HSE06 hybrid DFT gives Mg3BeSTe3 in R3m a calculated band gap of 2.7 eV.
DFT-LDA gives CuPdLa2Ge2 in P-6m2 (+2.4% uniaxial strain along [1-100]) a calculated band gap of 0.0 eV.